DFT results

1. BaAs2Sb (space group C2/m, No. 12): LDA (remark: without LO-TO splitting) highest zone-center phonon 232 cm-1
2. Y2GeC (space group R-3m, No. 166): PBEsol (remark: without LO-TO splitting) highest zone-center phonon 449 cm-1
3. GaZn2SrSi (space group I4mm, No. 107), +0.8% strain applied along the [100] axis: HSE06 (remark: without LO-TO splitting) highest zone-center phonon 312 cm-1
4. AlFe3 (space group Fm-3m, No. 225), +2.4% isotropic strain within the (111) plane: HSE06 (remark: without LO-TO splitting) highest zone-center phonon 348 cm-1
5. AlTi2C (space group R-3m, No. 166), -1.5% (11-20) biaxial strain, out-of-plane dimension fixed: PBEsol (remark: without LO-TO splitting) highest zone-center phonon 691 cm-1
6. GaAg2Ca3 (space group P4/mmm, No. 123): HSE06 (remark: without LO-TO splitting) highest zone-center phonon 164 cm-1
7. ZnN6 (space group P2_1/c, No. 14), +2% (001) biaxial strain, out-of-plane dimension fixed: rVV10 (remark: without LO-TO splitting) highest zone-center phonon 2166 cm-1
8. CuY3N (space group Pm-3m): PET-MAD-S 1.6 (machine-learned potential) (remark: without LO-TO splitting) highest zone-center phonon 403 cm-1
9. CaTiN2 (space group P4/nmm): r2SCAN (remark: without LO-TO splitting) highest zone-center phonon 847 cm-1
10. YHgOSe (space group C2, No. 5), with the lattice vectors of HgBiOSe: PBEsol (remark: without LO-TO splitting) highest zone-center phonon 503 cm-1
11. TaGe (space group Fm-3m): r2SCAN (remark: without LO-TO splitting) highest zone-center phonon 237 cm-1
12. Sc6Ni3RhCo2 (space group Immm, No. 71): PBEsol (remark: without LO-TO splitting) highest zone-center phonon 293 cm-1
13. Ga2AgLiS4 (space group I-42m, No. 121), +2.4% isotropic strain within the (001) plane: WC (remark: without LO-TO splitting) highest zone-center phonon 403 cm-1
14. Sr6S5 (space group C2/m): r2SCAN (remark: without LO-TO splitting) highest zone-center phonon 233 cm-1
15. HgZnSe2 (space group R3m): PBEsol (remark: without LO-TO splitting) highest zone-center phonon 221 cm-1
16. PtMn3 (space group P6_3/mmc, No. 194): MACE-MPA-0 (machine-learned potential) (remark: without LO-TO splitting) highest zone-center phonon 215 cm-1